Task: estimate the r2SCAN+rVV10 result for Ba on Zn's site in MgZnSe2 [P-4m2] (an ordered alloy).
Answer: d_min(Ba–Se), q = +1 3.04 Å and magnitude of the Ba displacement from its lattice site for defect charge +1 0.44 Å